Simulation summary

1. low-density a-InGaZnO4 (ρ = 5.24 g/cm³), In atom (bonded to 5 O; 2.78 Å from the defect) at interstitial H (charge +1; as a hydroxyl; nearest metals Zn at 2.6 Å, Zn at 2.6 Å, In at 2.8 Å, In at 2.9 Å and Ga at 3.2 Å): LAK on r²SCAN geometries (remark: such values missed their lab check, which had only other elements; a learned potential made the glass) quadrupole coupling constant C_Q of ¹¹⁵In -229 MHz